{"formula": "In₃AuPt₂Gd₃", "sg": "P6̄2m", "case": "at the lattice parameters of La₃Pt₂AuIn₃", "xc": "SevenNet-l3i5 (machine-learned potential)", "second-order elastic constant C44 [GPa]": 19.56, "ν_H": 0.380, "v_L (polycrystal) [km s⁻¹]": 2.748, "polycrystalline shear wave velocity [km s⁻¹]": 1.210, "elastic-constant Debye temperature T_D [K]": 139.4}
{"formula": "Ti₃Sr₂BaO₉", "sg": "P3̄m1", "xc": "SevenNet-0 (machine-learned potential)", "second-order elastic constant C44 [GPa]": 95.92, "ν_H": 0.250, "v_L (polycrystal) [km s⁻¹]": 7.465, "polycrystalline shear wave velocity [km s⁻¹]": 4.308, "elastic-constant Debye temperature T_D [K]": 612.5}